DFT results

Crystal; Symmetry; Case; measured; Functional; Remark; ΔEf [eV atom⁻¹]
rhombohedral NaSbSeTe; R3m; -; -; DFT (PBEsol); -; -0.5
monoclinic GeZrO4; Pc; -; -; RPBE; doubtful: it includes the strain energy of another functional's geometry; -2.3
monoclinic SnCSi; C2/m; -; -; DFT-LDA; doubtful: it includes the strain energy of another functional's geometry; 0.5
D022 NbAl3; -; -; -; DFT (PBE); -; -0.4
cubic Cu-Pd-Sn compound Cu2PdSn; Fm-3m; -; -; SevenNet-l3i5 (machine-learned potential); -; -0.1
trigonal gold gallium selenide (AuGaSe2); P3m1; -; -; DFT (PBEsol); -; -0.2
W2GeSiO8; C2/m; -; -; DFT (PBEsol); -; -2.1
Mo2SeTe3; P-6m2; -; -; DFT-LDA; doubtful: it includes the strain energy of another functional's geometry; -0.4
rhombohedral scandium bismuth aluminum oxide (Sc2BiAlO6); R3; -; -; revPBE; doubtful: it includes the strain energy of another functional's geometry; -2.5
monoclinic silver strontium tin sulfide (Ag2SrSnS4); C2/m; -; -; PET-OMat-S (machine-learned potential); -; -0.6
B20 CoSi; -; -; formation enthalpy -24 kcal/mol (FeSi type); DFT (PBEsol); -; -0.7
monoclinic gallium aluminum arsenide (GaAlAs2); Cm; Cm ordering; -; PET-MAD-S 1.6 (machine-learned potential); -; -0.5
cubic AsTe; Fm-3m; -; -; PET-OMAD-S (machine-learned potential); -; 0.1
rhombohedral B2Al2Sb3As; R3m; -; -; DFT (PBE); -; 0.3
orthorhombic HfNbSiGe; Pmm2; -; -; PET-OMAD-S (machine-learned potential); -; -0.5
tetragonal Sb2POF; P4/nmm; -; -; DFT (PBEsol); -; -0.9